Computed values

formula; space group; case; functional; remark; formation energy E_f [eV]
alpha-Li7VN4; -; neutral vanadium vacancy (Vac_{V}), 48-atom supercell, elemental reference states; DFT-LDA; doubtful: it includes the strain energy of another functional's geometry; 13.00
Ti3Nb3C2N4; No. 6; neutral nitrogen vacancy (V_{N}) (next to 5 Nb and 1 Ti), 24-atom supercell, elemental reference states; PET-OMat-S (machine-learned potential); -; 1.66
InGa6Sb7; No. 1; neutral antimony vacancy (V_{Sb}) (site 4 of 4), 28-atom supercell, elemental reference states; DFT-LDA; doubtful: it includes the strain energy of another functional's geometry; 2.84
ordered Sc0.125In0.75Ga0.125N; No. 12; neutral nitrogen vacancy (V_{N}) (site 3 of 4), 32-atom supercell, elemental reference states; BEEF-vdW; doubtful: it includes the strain energy of another functional's geometry; 1.70
PdO2F2; P-1; neutral F vacancy (site 2 of 2), 30-atom cell, from the pure elements; rVV10; -; 2.88
Rb2Zn3O4; C2/c; neutral O vacancy (site 1 of 2), 36-atom cell, from the pure elements; MACE-MPA-0+D3(BJ) (machine-learned potential); -; 4.37
ordered MoP0.75As1.25; No. 8; neutral interstitial oxygen (O_{i}), 36-atom supercell, elemental reference states; GGA-PBEsol; -; -0.96
ScRh3B2; No. 191; neutral boron vacancy (V_{B}), 36-atom supercell, elemental reference states; r²SCAN; -; 0.46
PdGeTe; P213; neutral Pd-on-Te antisite, 24-atom cell, from the pure elements; HSE; doubtful: it includes the strain energy of another functional's geometry; 1.29
MnCo4In; F-43m; neutral In vacancy, 24-atom cell, from the pure elements; r²SCAN; -; 2.53
TiCoAl4; Amm2; neutral Ti vacancy, 36-atom cell, from the pure elements; PET-OMat-S (machine-learned potential); -; 1.56
Ti3RuCu2; P4/mmm; neutral Ti vacancy (next to 4 Cu and 4 Ru), 24-atom cell, from the pure elements; GGA-PBEsol; -; 2.47
Pb2CdTe3; P-3m1; neutral Cd vacancy, 24-atom cell, from the pure elements; PET-OMat-S (machine-learned potential); -; 1.46
Ga5AlN3Sb3; No. 8; neutral antisite aluminum on the antimony sublattice (Al_{Sb}) (site 2 of 2), 36-atom supercell, elemental reference states; r²SCAN; -; 1.60
CaHf3N4; No. 194; neutral hafnium self-interstitial (Hf_{i}), 48-atom supercell, elemental reference states; r²SCAN+SOC; doubtful: it includes the strain energy of another functional's geometry; 7.69
CuAuSn; No. 216; neutral tin vacancy (V_{Sn}), 24-atom supercell, elemental reference states; WC; doubtful: it includes the strain energy of another functional's geometry; 2.51
ordered Hg0.5Zn0.5Se0.5Te0.5; No. 156; neutral zinc vacancy (V_{Zn}) (next to 3 Se and 1 Te), 32-atom supercell, elemental reference states; r²SCAN; -; 2.37
Sr2RuAlO6; Fm-3m; neutral Sr vacancy, 40-atom cell, from the pure elements; N12; "not the ground state; doubtful: it includes the strain energy of another functional's geometry"; 6.95
Lu2Si2O7; No. 92; neutral oxygen vacancy (V_{O}) (site 2 of 4), 44-atom supercell, elemental reference states; AM05; doubtful: it includes the strain energy of another functional's geometry; 6.15
Ta3V2N5; No. 187; neutral tantalum vacancy (Vac_{Ta}) (site 1 of 2), 40-atom supercell, elemental reference states; PET-OMat-S (machine-learned potential); -; 2.94
Cd6SSe2Te3; Cm; neutral Se vacancy (site 2 of 2), 36-atom cell, from the pure elements; HSE; doubtful: it includes the strain energy of another functional's geometry; 2.93
TaCuGe; No. 62; neutral antisite tantalum on the copper sublattice (Ta_{Cu}), 24-atom supercell, elemental reference states; DFT-LDA; doubtful: it includes the strain energy of another functional's geometry; 0.64
Ta2W4Mo; No. 8; neutral antisite tantalum on the tungsten sublattice (Ta_{W}) (site 1 of 4), 28-atom supercell, elemental reference states; HSE; doubtful: it includes the strain energy of another functional's geometry; -0.11
VTaC2; No. 143; neutral vanadium vacancy (Vac_{V}) (6-fold site), 36-atom supercell, elemental reference states; HSE; doubtful: it includes the strain energy of another functional's geometry; 5.88